Simulation summary

PBEsol on HSE06 geometries gives chromium substituting for silicon in alpha-quartz silica [No. 154] (charge -2, spin 2, about C2 symmetry, nucleus: O with 2 Si at 1.60 to 1.61 Å, 3.57 Å from the atom with the most spin, mean of 4 alike) an isotropic ¹⁷O hyperfine constant A_iso of -1.11 MHz, an axial component of the ¹⁷O hyperfine tensor, (A∥ − A_iso)/2 of -0.27 MHz, an eQV_zz/h at the ¹⁷O nucleus of -5.35 MHz and a Voronoi spin population of the atom of 0.009 electrons.